Relaxed structures from a DFT study of interstitial O near the interface of amorphous Al2O3 on amorphous InGaZn4O7

They can include metastable forms and reference structures, such as a clean host or a free molecule. Learned potentials proposed many of the starting structures, and made any amorphous part.

A periodic cell (Al104Ga22In22O311Zn88, charge -2), relaxed in HSE06:
547
Lattice="11 11 0 -11 11 0 0 0 25.5228" pbc="T T T"
Zn 3.547 4.396 0.008
Al 3.617 12.336 0.037
Al -7.392 12.351 0.01
Zn 3.574 15.386 0.03
Zn 0.558 1.362 0.145
O -2.481 7.762 0.163
Zn 0.535 12.301 0.157
O -5.504 14.87 0.161
O 5.524 14.9 0.166
O -2.435 18.757 0.166
Al -0.324 4.593 0.315
Zn -0.529 7.909 0.272
Al -0.308 15.576 0.32
Zn 2.252 17.956 0.335
Zn 2.204 7.004 0.403
Zn -5.914 8.635 0.369
Zn 5.086 8.633 0.362
Zn -0.478 18.899 0.422
Ga -4.372 11.496 0.501
Ga 6.651 11.498 0.486
O -4.042 9.724 0.583
O 7.011 9.73 0.562
In -3.448 5.827 0.659
In -3.418 16.825 0.659
O -7.809 8.835 0.76
O 3.207 8.852 0.766
O 3 5.607 1.404
O -5.002 7.196 1.425
O 6.017 7.2 1.413
Zn -2.383 13.28 1.419
Zn 8.62 13.295 1.405
O 2.993 16.607 1.419
O -7.051 12.851 1.674
O 3.965 12.855 1.693
O -0.558 1.551 1.798
O -0.568 12.542 1.821
O -3.227 3.974 2.054
O -0.13 4.468 2.1
O 0.908 7.59 2.092
In -3.252 8.454 2.099
In 7.752 8.451 2.098
O -4.138 12.355 2.11
O 6.877 12.353 2.095
O -3.231 14.975 2.052
O -0.131 15.473 2.105
O 0.865 18.595 2.094
In -5.286 14.188 2.252
In 5.724 14.188 2.257
Zn 4.462 6.511 2.361
Zn 4.455 17.516 2.378
O -2.352 6.586 2.541
O -2.345 17.581 2.545
Zn 1.37 5.687 2.56
Zn -8.631 8.887 2.595
Zn 2.375 8.914 2.608
Zn 1.36 16.697 2.561
Zn -0.255 10.887 2.807
Zn 10.719 10.891 2.759
O -1.464 9.364 2.935
O -1.454 20.352 2.927
O -9.315 10.675 3.028
O 1.692 10.689 3.021
Ga -7.936 11.955 3.038
Zn 0.338 2.782 3.133
Ga 3.061 11.956 3.052
Zn 0.335 13.785 3.141
O -6.129 15.863 3.296
O 4.856 15.863 3.299
Zn -0.503 7.691 3.494
Zn -0.507 18.693 3.538
In -2.058 4.821 3.621
O -7.207 7.912 3.618
O 3.815 7.914 3.6
O -4.046 9.578 3.627
O 6.974 9.587 3.621
In -2.059 15.816 3.627
O 2.181 2.438 3.778
O -6.602 11.01 3.849
O 2.179 13.448 3.789
O 4.409 11.019 3.853
Zn -4.692 11.634 3.861
Zn 6.312 11.65 3.86
O 5.584 13.547 4.346
O 1.975 5.45 4.429
Zn -5.699 8.916 4.446
Zn 5.313 8.922 4.423
O -5.452 13.534 4.357
O 1.952 16.465 4.439
In 3.442 3.842 4.64
Ga -2.363 9.998 4.579
Ga 8.653 10.01 4.576
In 3.427 14.856 4.633
O -0.791 3.372 4.666
O -0.782 14.4 4.674
Zn -5.249 5.69 4.824
O -0.735 11.154 4.786
O 10.288 11.155 4.753
Zn -5.228 16.691 4.817
O 0.906 8.365 4.851
O 0.924 19.38 4.865
O -1.026 6.277 4.984
Zn 2.6 7.324 5.037
O -1.042 17.304 5.016
Zn -9.957 10.33 5.13
Zn 2.609 18.312 5.077
O -3.42 5.009 5.263
Zn 0.957 10.294 5.31
O 7.697 11.428 5.349
O -3.407 15.994 5.276
O -3.328 11.406 5.365
O -4.676 7.346 5.547
O 6.358 7.344 5.536
In 0.394 4.806 5.702
O -2.09 8.591 5.732
Zn -6.728 11.446 5.741
In 0.383 15.831 5.734
Zn 4.25 11.405 5.754
O -2.068 19.626 5.761
Ga -2.898 6.841 5.886
Zn 9.431 12.54 5.921
Ga -2.869 17.856 5.895
Zn -1.576 12.521 5.956
O -6.339 15.62 6.075
O 4.634 15.623 6.078
O -5.882 9.728 6.204
O 5.17 9.728 6.175
O -8.59 11.195 6.199
O 2.406 11.204 6.236
In -4.54 14.198 6.181
In 6.451 14.2 6.182
O 1.828 3.551 6.624
In -0.285 7.896 6.571
In -0.258 18.946 6.595
O 1.801 14.592 6.674
O 3.252 7.757 6.796
O 3.246 18.728 6.846
Zn -4.341 10.775 6.94
Zn 6.662 10.817 6.919
Zn 1.522 1.635 7.029
O -5.61 12.44 7.021
O 5.376 12.447 7.002
Zn 1.541 12.663 7.05
O 8.206 13.462 7.145
Zn -5.666 8.125 7.244
Zn 5.309 8.127 7.212
O -2.799 13.448 7.157
O 0.565 6.133 7.371
O 0.649 9.522 7.394
O 0.554 17.163 7.415
Zn 2.688 9.547 7.537
Zn -8.243 9.579 7.462
O 0.746 20.43 7.543
O -0.295 1.434 7.578
O -0.285 12.486 7.606
O -2.266 6.881 7.691
O -2.272 17.917 7.721
Zn 4.715 5.107 7.957
Zn 4.679 16.112 7.962
Zn 2.358 6.737 8.149
O -4.715 15.047 8.185
O 6.253 15.042 8.175
Zn 2.32 17.8 8.24
Ga 1.97 3.829 8.483
O -5.411 6.747 8.54
O 5.604 6.764 8.527
O -4.168 9.611 8.473
O 6.786 9.686 8.475
Ga 1.975 14.844 8.532
Zn -1.277 2.843 8.555
Zn -6.735 12.178 8.588
Zn 4.258 12.195 8.579
Zn -1.271 13.869 8.572
Zn 0.035 10.843 8.669
Zn 0.04 21.82 8.66
Zn -3.971 13.381 8.82
Zn 7.034 13.398 8.818
Zn -3.67 16.641 8.825
Zn -3.708 5.626 8.861
Zn -0.789 5.701 8.894
O -7.141 10.297 8.911
O 3.84 10.318 8.911
O -8.418 13.128 8.884
O 2.567 13.13 8.882
O 3.119 5.124 9.037
Zn -0.735 16.733 8.97
In 8.335 8.529 9.139
O 3.113 16.14 9.103
In -2.576 8.471 9.182
O 0.352 3.976 9.302
O -2.233 4.465 9.369
O 0.41 15.026 9.442
O -2.195 15.48 9.354
O 2.192 7.936 9.588
O 9.508 10.134 9.722
O -1.481 10.153 9.718
O -5.285 12.416 9.936
O 5.711 12.436 9.923
O 2.374 18.739 9.87
O -0.665 7.203 10.117
Zn -5.241 10.222 10.101
Zn 5.689 10.254 10.107
O 8.584 13.05 10.096
O -2.407 13.062 10.112
O -9.802 10.969 10.252
O 1.159 10.996 10.28
O -0.539 18.146 10.271
O -3.474 7.079 10.422
Zn -5.464 7.276 10.404
Zn 5.544 7.263 10.402
O -3.453 18.1 10.408
In -8.129 9.619 10.685
In 2.832 9.626 10.684
Ga 1.031 7.296 10.849
Ga -2.414 11.379 10.839
Ga 8.554 11.379 10.843
In -8.817 12.696 10.969
In 2.154 12.716 10.979
Ga -2.56 3.695 11.146
Ga -2.556 14.706 11.132
Ga 1.097 18.283 11.075
Zn 3.452 5.123 11.242
O 4.726 8.815 11.212
O -6.223 8.851 11.23
Zn 3.471 16.138 11.241
Zn 0.383 4.38 11.305
O -3.803 10.409 11.408
O 7.163 10.395 11.394
Ga -5.566 13.48 11.402
Ga 5.409 13.522 11.368
O 3.701 14.216 11.428
O -4.374 14.911 11.367
O 6.616 14.932 11.353
Zn 0.409 15.423 11.421
Zn -0.193 21.002 11.414
Zn -0.204 9.956 11.46
O -7.261 14.202 11.507
O 1.668 5.762 11.638
O 3.556 11.352 11.719
Zn -2.014 17.986 11.735
Zn -2.027 6.918 11.75
O -7.482 11.323 11.803
O -1.376 4.951 11.883
O -1.398 15.977 11.862
O 4.947 6.149 11.962
O -6.048 6.155 11.963
O 1.222 8.742 11.965
O 0.732 2.642 12.084
O 0.707 13.658 12.144
O 1.712 16.794 12.067
O 1.21 19.831 12.051
O -1.218 11.41 12.223
O 9.786 11.425 12.187
O -1.529 8.635 12.602
O -1.588 19.662 12.674
Zn -4.512 5.314 12.796
Zn -4.522 16.31 12.797
O -2.549 2.617 12.878
O -2.52 13.681 12.925
Zn -6.24 7.877 12.98
Zn 4.735 7.878 12.986
Ga -0.796 1.983 13.121
Zn -3.16 9.613 13.059
Zn 7.759 9.619 13.066
O -5.342 12.635 13.131
O 5.64 12.709 13.116
Ga -0.814 12.972 13.123
Al 4.148 11.604 13.332
Al -6.866 11.572 13.409
O -2.967 6.235 13.596
O -3.014 17.265 13.636
Zn 0.071 8.496 13.726
Zn 0.033 19.598 13.709
Zn -1.329 16.36 13.826
Zn -1.211 5.358 13.914
O 3.044 18.57 13.898
O 3.048 7.604 13.975
Zn 1.55 2.74 14.087
O -4.648 8.37 14.077
O 6.337 8.369 14.099
O 3.145 12.715 14.132
Ga -3.878 13.409 14.139
Ga 7.134 13.452 14.135
Zn -6.708 14.329 14.055
Zn 4.338 14.272 14.114
Al 2.05 17.105 14.064
O 4.29 10.082 14.225
O -7.817 12.745 14.195
Zn 1.547 13.765 14.152
O 2.77 15.475 14.248
O -0.417 3.632 14.283
O 2.695 4.515 14.31
O -6.768 10.039 14.349
O 0.277 17.714 14.291
O 0.229 1.219 14.401
O 0.366 6.662 14.394
O -0.374 14.876 14.402
O -4.832 15.064 14.353
O 6.225 15.102 14.385
Al 2.127 6.198 14.463
O 1.286 9.844 14.542
O 0.108 12.404 14.536
O -3.761 10.665 14.625
O 7.209 10.683 14.638
Al -3.399 7.364 14.914
Al 2.862 9.132 14.863
O 1.248 20.643 14.851
Al -8.128 8.96 14.958
Al -3.47 18.35 14.994
Al -5.192 9.795 15.252
Al 5.765 9.797 15.266
Al 0.385 11.027 15.516
O -1.925 7.994 15.591
Al -10.636 11.005 15.573
O -3.194 12.886 15.787
O 7.805 12.941 15.805
O -2.012 18.851 15.87
Al -0.269 3.662 16.02
O -1.244 10.467 15.972
O 9.7 10.452 15.981
Al -2.834 11.17 16.012
Al 8.106 11.22 16.026
O 1.912 17.052 16.036
O 4.306 5.63 16.081
O 4.546 14.192 16.139
Al -0.198 14.795 16.118
Al -5.094 15.776 16.072
Al 6.021 15.875 16.083
O 4.412 16.672 16.057
Al 0.269 17.721 16.108
Al 2.987 4.314 16.239
O -4.146 6.491 16.22
O -6.429 14.21 16.166
Al 3.039 15.41 16.168
O -4.282 17.397 16.199
O 1.486 3.231 16.282
O -0.96 5.275 16.253
O 1.877 6.044 16.276
O 1.532 14.286 16.276
Al 0.161 6.712 16.353
O 3.333 8.818 16.49
O -7.825 8.452 16.603
O -5.677 11.193 16.561
O 5.347 11.179 16.562
O -0.827 16.451 16.646
O 0.592 8.493 16.721
O -4.684 8.932 16.709
O 6.375 8.903 16.695
Al -1.162 8.904 16.889
O -3.505 4.3 17.021
O 1.04 11.539 16.983
O -3.57 15.177 16.969
Al -1.294 19.98 16.974
O -10.082 11.524 17.076
Al 4.852 12.784 17.135
O 0.322 19.225 17.075
Al -6.16 12.78 17.154
O -1.146 13.926 17.248
O -1.1 2.833 17.266
Al 3.471 17.495 17.395
Al 3.49 6.306 17.539
Al 1.66 13.005 17.524
Al -3.018 13.528 17.527
Al 7.988 13.669 17.54
Al 1.591 1.992 17.58
Al -2.259 5.598 17.593
Al -2.377 16.327 17.583
Al 2.074 8.796 17.679
O -3.269 11.01 17.743
O -0.948 7.04 17.84
Al 6.405 7.432 17.771
Al -4.622 7.488 17.806
O 7.718 10.994 17.758
Al 1.917 19.682 17.839
O 3.099 4.601 18.04
Al 6.064 10.222 17.973
Al -4.916 10.268 17.975
O -7.726 12.543 17.971
O 3.312 12.545 17.988
O 3.087 15.722 17.952
O -4.821 13.375 18.211
O 6.176 13.399 18.194
O -6.045 6.622 18.447
O 5.042 6.494 18.462
O -3.216 17.567 18.539
O 2.486 7.31 18.561
O -1.405 9.464 18.588
O 2.365 18.198 18.615
O -3.39 6.557 18.663
O -1.514 20.455 18.679
O -8.778 10.046 18.868
O 2.181 10.041 18.881
O 1.098 13.929 18.922
O 1.093 2.915 18.993
Al -0.806 3.095 19.116
O -1.795 4.616 19.11
O 5.963 8.789 19.066
O -5.043 8.86 19.085
O -2.173 12.857 19.065
O 8.767 12.934 19.099
Al -0.787 14.044 19.111
O -1.817 15.558 19.142
Al 8.915 11.167 19.23
Al -2 11.068 19.26
O 5.077 11.115 19.325
O -5.899 11.182 19.328
Al 3.299 11.332 19.279
Al -7.663 11.35 19.278
Al -0.848 7.969 19.373
Al 2.509 15.177 19.493
Al 2.512 4.127 19.619
Al -5.232 14.084 19.745
Al 5.718 14.097 19.727
O 1.14 5.34 20.034
O -4.591 4.671 20.098
Al -5.814 5.942 20.056
Al 5.211 5.913 20.113
O 0.702 8.32 20.11
O 3.927 14.099 20.126
O -4.529 15.678 20.093
O 1.135 16.284 20.076
Al -1.006 19.528 20.071
Al -2.872 5.624 20.177
O -7.022 14.062 20.172
Al -2.819 16.627 20.157
O 0.718 19.424 20.171
Al 2.033 7.011 20.288
O -0.327 11.283 20.28
O 10.673 11.279 20.273
Al 2.025 17.955 20.331
Al 1.073 10.085 20.419
Al -9.827 10.158 20.438
O -1.714 7.006 20.465
O -1.702 18.025 20.46
O 3.581 5.558 20.635
Al -5.969 8.639 20.566
Al 5.046 8.633 20.568
O -3.217 10.789 20.569
O 7.756 10.818 20.564
O 3.566 16.578 20.637
Al 6.097 11.336 20.845
O -8.55 11.42 20.81
O 2.407 11.415 20.795
Al -4.857 11.32 20.857
O -0.501 3.073 20.959
O -7.698 8.327 20.975
O 3.327 8.319 20.97
O -0.464 14.028 20.953
O 5.892 13.053 21.144
O -5.166 7.161 21.186
O 5.868 7.153 21.2
O -5.027 13.052 21.167
Al 0.505 4.45 21.397
Al 0.571 15.356 21.429
O -5.718 9.991 21.649
Al -0.261 1.467 21.661
O 5.315 9.974 21.66
Al -0.257 12.427 21.675
O -1.486 20.2 21.657
O -1.429 9.227 21.756
Al -6.644 13.588 21.879
Al 4.253 13.617 21.853
O 2.12 3.818 21.979
O -2.675 5.606 22.025
O -2.617 16.549 22.025
O 1.832 6.653 22.119
Al -1.936 7.471 22.121
O 2.18 14.752 22.054
O 1.833 17.628 22.136
Al -2.569 10.472 22.244
Al 8.41 10.51 22.232
Al -1.977 18.299 22.19
O 0.991 10.025 22.352
O -10.058 10.086 22.376
Al 3.259 5.339 22.487
O -1.762 12.141 22.545
O 9.238 12.144 22.53
Al 3.284 16.328 22.502
Al -8.654 11.324 22.59
Al 2.344 11.294 22.558
Al -8.018 8.056 22.741
Al 2.967 8.064 22.738
O -7.031 12.138 22.791
O 3.956 12.131 22.77
O -6.293 15.065 22.831
O 4.704 15.067 22.828
O 1.072 1.636 22.915
O 1.064 12.594 22.949
O -0.243 4.866 22.955
O 7.634 7.919 23.02
O -3.378 7.975 22.993
O -4.171 11.315 22.995
O 6.842 11.333 23.003
O -0.217 15.814 22.964
Al -5.013 7.217 23.06
Al 5.97 7.214 23.09
O -6.786 6.817 23.16
O 4.209 6.816 23.15
Al -2.077 4.67 23.332
O -0.58 7.501 23.33
Al -0.414 9.333 23.326
Al -2.045 15.576 23.337
O -0.563 18.492 23.264
Al -5.93 10.553 23.378
Al 5.068 10.566 23.378
O -3.45 14.378 23.404
O 7.554 14.405 23.398
Al -0.39 20.308 23.365
O -7.747 9.839 23.476
O 3.274 9.831 23.482
Al -3.109 12.649 23.549
Al 7.897 12.688 23.538
Al 0.815 6.373 23.642
Al 0.816 17.35 23.644
Al 1.626 3.286 23.723
Al 1.649 14.247 23.771
O 8.962 9.949 23.895
O -2.063 9.997 23.977
Al -4.96 15.213 24.012
Al 6.04 15.228 23.994
O 2.264 5.081 24.057
O -5.265 8.866 24.084
O 5.76 8.862 24.087
O 2.279 16.086 24.088
O -4.468 5.888 24.21
O 1.949 7.855 24.224
O -4.471 16.873 24.223
O 1.935 18.863 24.206
Al -3.325 8.907 24.543
Al 7.7 8.889 24.547
O -8.019 13.736 24.741
O 3.019 13.729 24.765
Al -8.886 9.565 24.984
Al 2.122 9.568 24.982
O 0.37 3.179 25.056
O -1.938 4.77 25.121
O 0.303 9.558 25.053
O -5.964 11.409 25.076
O 5.05 11.408 25.079
O 0.391 14.149 25.092
O -1.922 15.74 25.117
O 0.295 20.525 25.079
O -3.018 12.491 25.277
O 8.014 12.485 25.26
O 0.35 6.153 25.42
O 0.345 17.148 25.414
O -8.836 11.319 25.469
O 2.179 11.313 25.494
